Formula & Space group & Case & Functional & Remark & Energy relative to the P3m1 ordering with 20% unlike pairs [meV/atom] \\
\hline
In$_{2}$GaAlN$_{4}$ (indium gallium aluminum nitride) & #156 & P3m1 order with 10% unlike pairs & WC & doubtful: it includes the strain energy of another functional's geometry & -3.035 \\